Calculated properties

otherwise H-covered Si(110), band of the Si-H stretch of SiH bonded to three Si (one mode per cell) beside the reacting site before the step SiH3CH3(g) → SiH2CH3* + H* (at two bonded surface atoms (bare Si and bare Si)), 1.3 nm² cell / r2SCAN+rVV10 / ω_harm 2158 cm^-1 / ν_anh (Morse estimate) 2078 cm^-1 / harmonic vibrational frequency upon H-to-D isotopic substitution 1552 cm^-1
o-HfO2 (space group Pca2_1), carbon-carbon pair (C_O–C_O), charge 0, at a 4-fold site of O, C1 symmetry, local vibrational mode: the highest of 2, mainly a stretch of C-C / PBEsol at r2SCAN's lattice (remark: its lab check passed, but had no case like this) / harmonic vibrational wavenumber 1355 cm^-1